DFT results

According to rev-vdW-DF2, Cu(CF3C(O)CC(CF3)O)(hfac) adsorbed on Al/Cu-terminated θ-CuAl2(101) (hfac: hexafluoroacetylacetonate) (remark: the surface itself rearranges) has a maximum Cu-O bond length within the adsorbate of 2.19 Å and a maximum C-F bond length within the adsorbate of 1.37 Å.